Simulation summary

crystal	case	method	remark	result
amorphous 2:1:2 indium-gallium-zinc oxide	O atom (neighbours Zn at 1.91 Å (which has 4 O), Zn at 1.91 Å (4 O), In at 2.07 Å (6 O)), defect-free, quenched sample 7, 1 eV broadening, energy scale calibrated to ZnO's measured peak	r2SCAN with a full core hole	not checked against measurements; a learned potential made the glass	O K-edge absorption intensity at the top of peak 1 of 2 (as a cross section) 0.98 Mb; X-ray absorption cross-section σ at the 2nd of 2 O K-edge peaks 0.36 Mb
amorphous oxide of In and Zn in the atomic ratio 2:1	O atom (neighbours In at 2.08 Å (which has 6 O), In at 2.10 Å (5 O), In at 2.14 Å (5 O); 2.88 Å from the defect) at an O vacancy (charge 0; the missing O was bonded to 3 In; nearest metals In at 1.6 Å, In at 2.0 Å, In at 2.3 Å, In at 3.6 Å and In at 3.6 Å), 1 eV broadening, energy scale calibrated to ZnO's measured peak	LAK with a full core hole on r2SCAN geometries	not checked against measurements; a learned potential made the glass; it may ionize in a larger cell	O K-edge absorption intensity at the top of peak 1 of 3 (as a cross section) 0.92 Mb; X-ray absorption cross-section σ at the 2nd of 3 O K-edge peaks 0.64 Mb; O K-edge absorption cross section at the 3rd of 3 peaks 0.58 Mb
amorphous oxide of In and Zn in the atomic ratio 5:1	O atom (neighbours Zn at 1.97 Å (which has 4 O), In at 2.12 Å (6 O), In at 2.21 Å (6 O), In at 2.29 Å (3 O); 3.16 Å from the defect) at an O vacancy (charge 0; the missing O was bonded to 3 In; nearest metals In at 1.6 Å, In at 1.9 Å, In at 2.1 Å, In at 3.6 Å and In at 3.6 Å), 1 eV broadening, energy scale calibrated to ZnO's measured peak	LAK with a full core hole on r2SCAN geometries	not checked against measurements; a learned potential made the glass	O K-edge XANES peak cross-section (only peak) 1.21 Mb
amorphous In-Ga-Zn oxide (In:Ga:Zn = 2:1:3)	O atom (of a hydroxyl; neighbours Zn at 1.97 Å (which has 4 O), Zn at 1.97 Å (4 O), Zn at 2.10 Å (4 O); H at 0.986 Å; 0.99 Å from the defect) at interstitial H (charge +1; as a hydroxyl; nearest metals Zn at 2.4 Å, Zn at 2.5 Å, Zn at 2.6 Å, Ga at 2.9 Å and Zn at 3.2 Å), 1 eV broadening, energy scale calibrated to ZnO's measured peak	r2SCAN with half a core hole	not checked against measurements; a learned potential made the glass; includes a lasting rearrangement of the glass	O K-edge XANES peak cross-section (only peak) 1.55 Mb
a-InGaZnO4 (low density, 5.24 g/cc)	O atom (neighbours Ga at 1.87 Å (which has 4 O), Ga at 1.88 Å (4 O), In at 2.20 Å (5 O)), defect-free, quenched sample 8, 1 eV broadening, energy scale calibrated to ZnO's measured peak	r2SCAN with half a core hole	not checked against measurements; a learned potential made the glass	O K-edge absorption intensity at the top of peak 1 of 3 (as a cross section) 1.16 Mb; X-ray absorption cross-section σ at the 2nd of 3 O K-edge peaks 1.02 Mb; O K-edge absorption cross section at the 3rd of 3 peaks 0.44 Mb
amorphous In-Ga oxide (In:Ga = 2:1)	O atom (neighbours Ga at 1.89 Å (which has 4 O), Ga at 2.02 Å (5 O), In at 2.19 Å (7 O), In at 2.23 Å (6 O)), defect-free, quenched sample 2, 1 eV broadening, energy scale calibrated to ZnO's measured peak	LAK with a full core hole on r2SCAN geometries	not checked against measurements; a learned potential made the glass	O K-edge absorption intensity at the top of peak 1 of 4 (as a cross section) 0.99 Mb; X-ray absorption cross-section σ at the 2nd of 4 O K-edge peaks 0.70 Mb; O K-edge absorption cross section at the 3rd of 4 peaks 0.85 Mb; O K-edge absorption cross section at the 4th of 4 peaks 0.33 Mb
amorphous oxide of Ga and Zn in the atomic ratio 1:5	O atom (neighbours Zn at 1.95 Å (which has 4 O), Zn at 1.95 Å (4 O), Zn at 1.96 Å (4 O), Zn at 2.05 Å (4 O)), defect-free, quenched sample 4, 1 eV broadening, energy scale calibrated to ZnO's measured peak	r2SCAN with a full core hole	not checked against measurements; a learned potential made the glass	O K-edge absorption intensity at the top of peak 1 of 2 (as a cross section) 1.16 Mb; X-ray absorption cross-section σ at the 2nd of 2 O K-edge peaks 1.09 Mb
amorphous In-Ga-Zn oxide (In:Ga:Zn = 3:2:1)	O atom (neighbours Ga at 1.88 Å (which has 4 O), Zn at 1.97 Å (4 O), In at 2.05 Å (5 O); 2.72 Å from the defect) at an O vacancy (charge 0; the missing O was bonded to 1 In and 2 Ga; nearest metals Ga at 1.5 Å, In at 1.9 Å, Ga at 2.2 Å, Ga at 3.4 Å and Ga at 3.5 Å), 1 eV broadening, energy scale calibrated to ZnO's measured peak	r2SCAN with half a core hole	not checked against measurements; a learned potential made the glass	O K-edge absorption intensity at the top of peak 1 of 3 (as a cross section) 1.26 Mb; X-ray absorption cross-section σ at the 2nd of 3 O K-edge peaks 0.83 Mb; O K-edge absorption cross section at the 3rd of 3 peaks 0.57 Mb
amorphous oxide of In and Ga in the atomic ratio 1:2	O atom (neighbours Ga at 1.98 Å (which has 5 O), In at 2.13 Å (5 O), Ga at 2.14 Å (6 O), In at 2.22 Å (6 O)), defect-free, quenched sample 2, 1 eV broadening, energy scale calibrated to ZnO's measured peak	LAK with a full core hole on r2SCAN geometries	not checked against measurements; a learned potential made the glass	O K-edge absorption intensity at the top of peak 1 of 3 (as a cross section) 0.89 Mb; X-ray absorption cross-section σ at the 2nd of 3 O K-edge peaks 0.90 Mb; O K-edge absorption cross section at the 3rd of 3 peaks 0.94 Mb
amorphous 1:3:2 indium-gallium-zinc oxide	O atom (neighbours Ga at 1.85 Å (which has 4 O), Zn at 1.93 Å (4 O), In at 2.12 Å (4 O); 2.63 Å from the defect) at an O vacancy (charge +2; the missing O was bonded to 2 Ga; nearest metals Ga at 1.6 Å, Ga at 2.7 Å, Zn at 2.8 Å, Ga at 3.1 Å and In at 3.5 Å), 1 eV broadening, energy scale calibrated to ZnO's measured peak	r2SCAN with half a core hole	not checked against measurements; a learned potential made the glass; includes a lasting rearrangement of the glass	O K-edge absorption intensity at the top of peak 1 of 3 (as a cross section) 1.03 Mb; X-ray absorption cross-section σ at the 2nd of 3 O K-edge peaks 0.91 Mb; O K-edge absorption cross section at the 3rd of 3 peaks 0.54 Mb
amorphous 2:3:1 indium-gallium-zinc oxide	O atom (neighbours In at 2.05 Å (which has 5 O), In at 2.08 Å (6 O), In at 2.13 Å (6 O)), defect-free, quenched sample 5, 1 eV broadening, energy scale calibrated to ZnO's measured peak	LAK with a full core hole on r2SCAN geometries	not checked against measurements; a learned potential made the glass	O K-edge absorption intensity at the top of peak 1 of 3 (as a cross section) 0.91 Mb; X-ray absorption cross-section σ at the 2nd of 3 O K-edge peaks 0.95 Mb; O K-edge absorption cross section at the 3rd of 3 peaks 0.45 Mb
amorphous Ga-Zn oxide (Ga:Zn = 5:1)	O atom (neighbours Ga at 1.87 Å (which has 4 O), Ga at 1.95 Å (5 O), Ga at 2.02 Å (5 O)), defect-free, quenched sample 8, 1 eV broadening, energy scale calibrated to ZnO's measured peak	r2SCAN with half a core hole	not checked against measurements; a learned potential made the glass	O K-edge absorption intensity at the top of peak 1 of 3 (as a cross section) 1.26 Mb; X-ray absorption cross-section σ at the 2nd of 3 O K-edge peaks 0.71 Mb; O K-edge absorption cross section at the 3rd of 3 peaks 0.56 Mb
amorphous oxide of Ga and Zn in the atomic ratio 2:1	O atom (neighbours Ga at 1.86 Å (which has 4 O), Ga at 1.87 Å (4 O), Ga at 1.88 Å (4 O)), defect-free, quenched sample 8, 1 eV broadening, energy scale calibrated to ZnO's measured peak	r2SCAN with half a core hole	not checked against measurements; a learned potential made the glass	O K-edge XANES peak cross-section (only peak) 1.49 Mb
amorphous oxide of In and Zn in the atomic ratio 1:2	O atom (neighbours Zn at 1.90 Å (which has 4 O), Zn at 1.98 Å (4 O), Zn at 2.22 Å (4 O), In at 2.32 Å (6 O)), defect-free, quenched sample 7, 1 eV broadening, energy scale calibrated to ZnO's measured peak	r2SCAN with half a core hole	not checked against measurements; a learned potential made the glass	O K-edge absorption intensity at the top of peak 1 of 3 (as a cross section) 1.32 Mb; X-ray absorption cross-section σ at the 2nd of 3 O K-edge peaks 0.75 Mb; O K-edge absorption cross section at the 3rd of 3 peaks 0.54 Mb
amorphous 3:1:1 indium-gallium-zinc oxide	O atom (neighbours Ga at 1.93 Å (which has 5 O), Zn at 2.08 Å (5 O), In at 2.18 Å (6 O), In at 2.34 Å (6 O)), defect-free, quenched sample 7, 1 eV broadening, energy scale calibrated to ZnO's measured peak	LAK with a full core hole on r2SCAN geometries	not checked against measurements; a learned potential made the glass	O K-edge absorption intensity at the top of peak 1 of 5 (as a cross section) 0.96 Mb; X-ray absorption cross-section σ at the 2nd of 5 O K-edge peaks 0.70 Mb; O K-edge absorption cross section at the 3rd of 5 peaks 0.71 Mb; O K-edge absorption cross section at the 4th of 5 peaks 0.62 Mb; O K-edge absorption cross section at the 5th of 5 peaks 0.38 Mb
amorphous oxide of Ga and Zn in the atomic ratio 1:1	O atom (neighbours Ga at 1.79 Å (which has 4 O), Ga at 1.81 Å (5 O), Zn at 2.03 Å (4 O)), defect-free, quenched sample 3, 1 eV broadening, energy scale calibrated to ZnO's measured peak	r2SCAN with a full core hole	not checked against measurements; a learned potential made the glass	O K-edge absorption intensity at the top of peak 1 of 2 (as a cross section) 1.10 Mb; X-ray absorption cross-section σ at the 2nd of 2 O K-edge peaks 0.59 Mb
amorphous oxide of In and Zn in the atomic ratio 1:5	O atom (neighbours Zn at 1.88 Å (which has 4 O), Zn at 1.98 Å (4 O), Zn at 2.12 Å (4 O), In at 2.30 Å (6 O)), defect-free, quenched sample 3, 1 eV broadening, energy scale calibrated to ZnO's measured peak	r2SCAN with half a core hole	not checked against measurements; a learned potential made the glass	O K-edge absorption intensity at the top of peak 1 of 4 (as a cross section) 0.89 Mb; X-ray absorption cross-section σ at the 2nd of 4 O K-edge peaks 1.02 Mb; O K-edge absorption cross section at the 3rd of 4 peaks 0.62 Mb; O K-edge absorption cross section at the 4th of 4 peaks 0.57 Mb
amorphous oxide of Ga and Zn in the atomic ratio 1:2	O atom (neighbours Ga at 1.85 Å (which has 4 O), Zn at 2.07 Å (5 O), Zn at 2.09 Å (4 O), Zn at 2.31 Å (5 O)), defect-free, quenched sample 3, 1 eV broadening, energy scale calibrated to ZnO's measured peak	r2SCAN with a full core hole	not checked against measurements; a learned potential made the glass	O K-edge absorption intensity at the top of peak 1 of 2 (as a cross section) 1.06 Mb; X-ray absorption cross-section σ at the 2nd of 2 O K-edge peaks 0.59 Mb
amorphous 1:3:6 indium-gallium-zinc oxide	O atom (neighbours Zn at 1.95 Å (which has 4 O), In at 2.11 Å (6 O), In at 2.13 Å (5 O)), defect-free, quenched sample 7, 1 eV broadening, energy scale calibrated to ZnO's measured peak	r2SCAN with half a core hole	not checked against measurements; a learned potential made the glass	O K-edge absorption intensity at the top of peak 1 of 3 (as a cross section) 0.75 Mb; X-ray absorption cross-section σ at the 2nd of 3 O K-edge peaks 1.08 Mb; O K-edge absorption cross section at the 3rd of 3 peaks 0.48 Mb
amorphous In-Ga-Zn oxide (In:Ga:Zn = 1:1:2)	O atom (of a hydroxyl; neighbours Zn at 1.98 Å (which has 5 O), Zn at 2.05 Å (4 O), In at 2.33 Å (6 O); H at 1.002 Å; 1.0 Å from the defect) at interstitial H (charge +1; as a hydroxyl; nearest metals Zn at 2.2 Å, Zn at 2.4 Å, Zn at 2.5 Å, Ga at 2.5 Å and In at 2.7 Å), 1 eV broadening, energy scale calibrated to ZnO's measured peak	r2SCAN with a full core hole	not checked against measurements; a learned potential made the glass	O K-edge absorption intensity at the top of peak 1 of 2 (as a cross section) 1.06 Mb; X-ray absorption cross-section σ at the 2nd of 2 O K-edge peaks 1.31 Mb
amorphous oxide of In and Ga in the atomic ratio 1:5	O atom (neighbours Ga at 1.88 Å (which has 4 O), Ga at 1.89 Å (4 O), Ga at 1.98 Å (4 O); 2.21 Å from the defect) at an O vacancy (charge +2; the missing O was bonded to 1 In and 2 Ga; nearest metals Ga at 2.1 Å, Ga at 2.4 Å, In at 2.5 Å, Ga at 3.6 Å and Ga at 3.6 Å), 1 eV broadening, energy scale calibrated to ZnO's measured peak	r2SCAN with a full core hole	not checked against measurements; a learned potential made the glass; includes a lasting rearrangement of the glass	O K-edge absorption intensity at the top of peak 1 of 2 (as a cross section) 1.26 Mb; X-ray absorption cross-section σ at the 2nd of 2 O K-edge peaks 0.86 Mb